Crystal	Symmetry	Case	Theory	Remark	Surface formation energy [J/m2]
tetragonal Pt$_{2}$CoW	I4/mmm, #139	(100) face, film 5.7 angstroms in thickness	r2SCAN meta-GGA	-	2.50
monoclinic Al$_{2}$PdPt$_{8}$	C2/m, #12	(100) face, film 13.3 angstroms in thickness	EAM (force field)	-	1.72
orthorhombic Cu$_{2}$TlKCl$_{4}$	I222, #23	(100) face, film 11.0 angstroms in thickness	DFT (PBEsol)	-	0.15
tetragonal ZnAg$_{3}$Y$_{4}$	P4/mmm, #123	(110) face, film 12.6 angstroms in thickness	PET-OMat-S (machine-learned potential)	-	0.88
monoclinic Ag$_{2}$Ca$_{3}$Ba$_{2}$	C2/m, #12	(110) face, film 8.4 angstroms in thickness	r2SCAN+SOC	-	0.51
cubic Al$_{2}$FeRu	Fm$\bar{3}$m, #225	(110) face, film 8.3 angstroms in thickness	MS-PBEl	doubtful: it includes the strain energy of another functional's geometry	1.95
rhombohedral Zr$_{3}$NO	R$\bar{3}$, #148	(0001) face, film 15.6 angstroms in thickness	r2SCAN meta-GGA	-	1.79
tetragonal Cu$_{4}$Pd$_{4}$Pt	I4/mmm, #139	(110) face, film 11.4 angstroms in thickness	HSE06 hybrid DFT	doubtful: it includes the strain energy of another functional's geometry	1.43
orthorhombic ReUB$_{4}$	Cmmm, #65	(010) face, film 13.9 angstroms in thickness	MS1	doubtful: it includes the strain energy of another functional's geometry	2.84
BiF3	P-3c1	(0001) surface, 7.2 Å film	SevenNet-0 (machine-learned potential)	-	0.31
YScCu	I4mm	(110) surface, 14.1 Å film	BLYP	doubtful: it includes the strain energy of another functional's geometry	0.73
LaAg3Sb2	P-3m1	(10-10) surface, 4.0 Å film	r2SCAN meta-GGA	-	0.90
CuGaSTe	Cc	(010) surface, 8.0 Å film	HSE06 hybrid DFT	-	0.35
orthorhombic AlY$_{2}$	Pnma, #62	(001) face, film 14.1 angstroms in thickness	r2SCAN meta-GGA	doubtful: it includes the strain energy of another functional's geometry	1.31
tetragonal Cu$_{2}$CoRu	P4/mmm, #123	(110) face, film 5.3 angstroms in thickness	r2SCAN meta-GGA	doubtful: the cell isn't fully relaxed	2.12
orthorhombic CuRb$_{2}$Cl$_{2}$Br$_{2}$	Cmce, #64	(110) face, film 9.8 angstroms in thickness	PET-OMat-S (machine-learned potential)	-	0.11